First-principles data

Ag2 Cu2 Mg1 Sc1 (Imm2) | DFT (LDA) (remark: doubtful: it includes the strain energy of another functional's geometry) | energy of mixing from MgScCu4 and MgScAg4 in the F-43m structure 29.46 meV/atom